- TiSeS (space group P-3m1, no. 164), neutral selenium-site vacancy, 24-atom simulation cell: GFN1-xTB (tight binding) (remark: doubtful: it relaxed to a cell whose proportions differ from the given one's by over 8%) near-Fermi-level density of states (DOS, window half-width ≈ 0.4 eV) 0.908 states/eV per atom
- GaAlSc3N5 (space group Imm2, no. 44): PBE orientationally averaged effective hole mass (harmonic average) 0.444 m_e, Γ-point frequency of the computational cell's topmost phonon branch 664.4 cm^-1
- white tin (tin), (110) face, t_film = 8.2 Å: PBEsol (remark: doubtful: the k-mesh, or the interpolation on it, may be too coarse) near-Fermi-level density of states (DOS, window half-width ≈ 0.2 eV) 0.642 states/eV per atom
- NiMn2O3 (space group P-3m1, no. 164), neutral manganese antisite on the nickel site, 48-atom simulation cell: PBE total magnetic moment per cell 3 Bohr magnetons, largest on-site spin moment 4.009 Bohr magnetons
- cubic perovskite RbMnF3 (space group Pm-3m), Ga substituting for Mn, 1 in 8: LDA a-axis lattice constant 4.149 Å, average distance from the impurity site to the 6 nearest atoms 2.160 Å, relative change in volume per atom 0.785 %
- Pt3IrSi4 (space group Pm, no. 6): PBEsol near-Fermi-level density of states (DOS, window half-width ≈ 0.4 eV) 0.233 states/eV per atom
- Co7Ti4Ge6 (space group Im-3m, no. 229): PBEsol (remark: doubtful) near-Fermi-level density of states (DOS, window half-width ≈ 0.4 eV) 0.590 states/eV per atom
- VCrAs2 (space group Pmc21): PBEsol near-Fermi-level density of states (DOS, window half-width ≈ 0.2 eV) 0.794 states/eV per atom
- (110)-oriented NaCl-type tin selenide surface, t_film = 14.7 Å: PBEsol surface formation energy 0.44 J m-2
- TiHfSrBaO6 (space group Cm, no. 8): PW91 (remark: doubtful) orientationally averaged effective hole mass (harmonic average) 1.240 m_e
- AlGa5P6 (space group P3m1, no. 156), zinc substitutional on gallium (site 3 of 5), 1 out of 15: PBEsol a-axis lattice constant 3.827 Å, c lattice constant 19.00 Å, average distance from the impurity site to the 4 nearest atoms 2.343 Å, relative change in volume per atom -0.247 %
- Sb4Se3Te3 (space group C2/m), (010) surface, 4.1 Å film: PBE (remark: doubtful: it includes the strain energy of another functional's geometry) surface formation energy 0.14 J m-2